DFT results

RPBE run on titanium diffusion along the (11-23)[1-100] symmetric tilt grain boundary in hexagonal close-packed ruthenium (remark: the same calculation in r2SCAN missed its lab check; may depend on the cell's width) finished: migration barrier of the Ti interstitial or interstitialcy (along [11-2-2]) = 0.89 eV